Q: What does DFT (PBE) give for CaFe3O5 (Cmcm)?
A: The magnetic moment per atom is 0.00 μ_B/atom.

Q: What does r2SCAN meta-GGA give for LuBiO3 (R-3)?
A: The V/N is 17.0 Å^3/atom.

Q: What does r²SCAN+rVV10 give for Co7O10 (C2/m)?
A: The magnetic moment per atom is 0.41 μ_B/atom.

Q: What does r²SCAN+U give for NaW2O6 (P4/m) (remark: the magnetic order is undecided)?
A: The highest magnetic moment on any atom is 0.22 μB, the saturation magnetisation μ_0M_s is 0.03 T and the absolute value of the spin polarization at EF is 16 %.

Q: What does r²SCAN+rVV10 give for Cs2ZnFe(CN)6 (Fm-3m)?
A: The magnetic moment per atom is 0.00 μ_B/atom.

Q: What does r²SCAN+rVV10 give for K2Al2As2O7 (Imm2)?
A: The V/N is 16.9 Å^3/atom.

Q: What does r²SCANh give for LuGaTeO6 (P312)?
A: The formation energy is -2.23 eV/atom.

Task: estimate the an optimally tuned hybrid (PBE-based, with a spin-orbit correction) result for KLiZnTe2 (I-4m2).
Answer: computed lowest direct band gap minus fundamental band gap from the optimally tuned hybrid 0.09 eV

Task: estimate the r2SCAN meta-GGA result for Cu3HgS3 (Pm).
Answer: ρ_calc 5.89 g/cm3, E_hull (compound itself excluded from the hull) 43 meV/atom, cohesive energy Ec 3.22 eV/atom and density of states at the Fermi energy 0.27 per eV per atom

Task: estimate the r²SCAN+U result for BiFeO4 (I4_1md).
Answer: V/N 12.1 Å^3/atom

Task: estimate the r2SCAN meta-GGA result for MnAu4 (I4/m).
Answer: magnetic moment per atom 0.87 μ_B/atom
Experiment gives it a saturation moment per atom of 0.83 μB (Ni4Mo type, extrapolated to 0 K).

Q: What does r²SCAN+rVV10 give for Na2ZnSiS4 (Pmn2_1)?
A: The magnetic moment per atom is 0.00 μ_B/atom.

Task: estimate the r2SCAN meta-GGA result for Ca2Pt2Zn (C2/c).
Answer: formation energy -0.94 eV/atom

Q: What does DFT (PBE) give for NaMnSnS4 (P2/m)?
A: The ρ_calc is 3.45 g/cm3, the E_hull (compound itself excluded from the hull) is 34 meV/atom, the cohesive energy Ec is 3.56 eV/atom and the density of states at the Fermi energy is 0.30 per eV per atom.

Q: What does r2SCAN meta-GGA give for Mn3Ir4 (Immm)?
A: The magnetic moment per atom is 0.00 μ_B/atom.

Task: estimate the r²SCAN+U result for Rb2Co2O5 (Cccm).
Answer: formation energy -1.19 eV/atom